First-principles data

Measurements on unstrained Ta2Ge (phase not stated) find a band gap of 0 eV (a metal, no gap).
Task: estimate the r2SCAN+SOC result for Ta2Ge (space group I4/mcm) (lattice parameters set to Hf2Ge values).
Answer: theoretical band gap 0.00 eV

Q: What does GW (G0W0 from r2SCAN) give for ordered MgSe0.25Te0.75 (space group R3m) (-1.6% (0001) biaxial strain)?
A: The theoretical band gap is 3.46 eV.

Measurements on unstrained MgAl2O4 (Fd-3m) find a thermal conductivity of 15 W/(m K) (ceramic).
Q: What does GGA-PBEsol give for MgAl2O4 spinel (space group Fd-3m) (-1% (110) biaxial strain)?
A: The lowest Γ-point phonon frequency excluding acoustic modes (imaginary reported as negative) is 251.6 cm-1, the Tr(κL)/3 at 300 K is 37.56 W m⁻¹ K⁻¹ and the isotropic average of the lattice thermal conductivity tensor at 300 K in the absence of isotopic disorder is 38.01 W m⁻¹ K⁻¹.

Q: What does PET-OMAD-S (machine-learned potential) give for ordered Hg0.25Zn0.75Te (space group P3m1) (remark: without LO-TO splitting)?
A: The maximum zone-center phonon frequency (no LO-TO splitting) is 191 cm-1.

Q: What does MACE-MPA-0 (machine-learned potential) give for CaZn2GaAl (space group Imm2)?
A: The lowest Γ-point phonon frequency excluding acoustic modes (imaginary reported as negative) is 84.68 cm-1.

Q: What does evGW@r2SCAN give for ordered Sr0.5Ca0.5Br2 (space group Cmmm) (lattice parameters set to SrCaCl4 values)?
A: The theoretical band gap is 8.18 eV.

Task: estimate the GGA-PBEsol result for VRu2Si (space group P4/mmm) (remark: without LO-TO splitting).
Answer: maximum zone-center phonon frequency (no LO-TO splitting) 398 cm-1

Task: estimate the r²SCAN result for ReAlGe (space group P4/nmm) (lattice parameters set to ReAlSi values).
Answer: nearest-neighbor distance averaged over all atoms 2.576 Å and mean bond length between the Ge site and its 10 nearest neighbours 2.628 Å

Q: What does HSE give for GeSbAs2 (space group Cm)?
A: The electronic density of states near the Fermi level (within about 0.2 eV) is 0.323 states/eV per atom and the avg. Fermi velocity vF is 9.613 10⁵ m/s.

Q: What does MACE-MPA-0 (machine-learned potential) give for CaGeN (space group P4/nmm) ([001] axis strained uniaxially by +2%)?
A: The strain energy is 4.141 meV per atom and the stress along the uniaxial loading direction (positive for tension) is 4.024 GPa.

Task: estimate the GGA-PBEsol result for AgCd2AlSe4 (space group I-42m).
Answer: elastic constant C13 49.52 GPa, elastic constant C33 67.03 GPa, elastic constant C44 23.29 GPa, ν_VRH 0.364, longitudinal sound speed in the polycrystalline material 3.825 km/s and shear sound speed (polycrystalline) 1.768 km/s

Q: What does SCAN give for SrHfIrAl (space group F-43m)?
A: The effective mass of electrons is 0.75 m₀.

Q: What does LAK give for Cd2Pb2PSb3 (space group C2)?
A: The electronic density of states near the Fermi level (within about 0.4 eV) is 0.116 states/eV per atom.

Task: estimate the GGA-PBEsol result for Ba2HgP2 (space group I4/mmm) (remark: without LO-TO splitting).
Answer: maximum zone-center phonon frequency (no LO-TO splitting) 337 cm-1

Task: estimate the GGA-PBEsol result for PdNiGaAl (space group P4mm).
Answer: (ρλ)_avg over directions 8.153 10⁻¹⁶ Ω m², basal-plane ρλ 7.960 10⁻¹⁶ Ω m², c-axis resistivity–mean free path product 8.569 10⁻¹⁶ Ω m², ν_VRH 0.361, longitudinal sound speed in the polycrystalline material 5.370 km/s and shear sound speed (polycrystalline) 2.506 km/s

Q: What does GFN1-xTB (tight binding) give for BeTe (space group P4_2/mnm) ([110] axis strained uniaxially by +2%)?
A: The strain energy is 3.150 meV per atom and the stress along the uniaxial loading direction (positive for tension) is 2.234 GPa.